Computed values

- monoclinic MgCaLiSiN3 (C2/m, no. 12), species: N2: r²SCAN energy to give off N2 4.49 eV per molecule, mass that the first step gives off as N2 9.9 %